First-principles data

compound; symmetry; theory; result
Na3Tl3VCl8; R-3m; r²SCAN+U+rVV10; "in-plane (ab) hole effective mass 9.6 m₀; m_h* along c 4.3 m₀"
ScInF4; C2/c; r2SCAN; "G 21.2 GPa; tensile modulus 50.1 GPa; negative ratio of transverse to axial strain 0.18; crystallographic density D_x 4.04 g/cm³; bulk modulus B 25.6 GPa; universal elastic anisotropy (A_U) 1.4"